Simulation summary

| compound | case | functional | remark | Os-189 anisotropic HFCC b (A∥ = a + 2b) [MHz] |
|---|---|---|---|---|
| baddeleyite-type hafnium oxide | osmium substituting for hafnium (Os_Hf), charge -1, spin 1/2, about C1 symmetry, nucleus: Os with 6 O at 2.01 to 2.21 Å, part of the defect and with the most spin | PBEsol on HSE06 geometries | transition-metal guests' couplings missed their lab check; the orbital term is left out, and may be large; the isotropic part lacks core polarization | 73.8 |